First-principles data

r2SCAN predicts that Mg at the [1-100](11-22) STGB in hcp Ru (tilt axis [1-100], boundary plane (11-22)) (area per solute atom of 0.95 nm²) (remark: only its sign was checked against measurements; the host has moments that may be an artifact) has a Rice-Wang change in work of separation per solute atom, solute at its most stable site on either fracture surface (negative if embrittling) of -1.65 eV and a change in work of separation per unit area (solute at its most stable site on either fracture surface) of -0.28 J m⁻².
r2SCAN predicts that C segregated to the coincidence interface between W(001) and TiN(001) (Γ = 1/0.80 atoms/nm², 8:9 interface supercell, twisted by 45°, TiN lattice strained -0.2% and -0.2%) (remark: this method missed its lab check; an idealized interface, with no sites tried inside the TiN) has a Rice-Wang change in work of separation per solute atom, solute on the W fracture surface (negative if embrittling) of -1.16 eV and a change in the Griffith work of interfacial separation due to the solute (solute on the W fracture surface) of -0.23 J m⁻².